Q: What does HSE give for a Co-on-Si substitution (Co_Si) in 3C-carborundum (3C polytype, charge -1, spin 2, about D2d symmetry, nucleus: Si with 4 C at 1.85 to 1.89 Å, 3.08 Å from the atom with the most spin, mean of 8 alike) (remark: the isotropic part lacks core polarization)?
A: The weakest principal silicon-29 hyperfine coupling is -0.44 MHz, the median-magnitude eigenvalue of A(²⁹Si) is -0.72 MHz and the largest-magnitude principal value of the ²⁹Si hyperfine tensor is -1.88 MHz.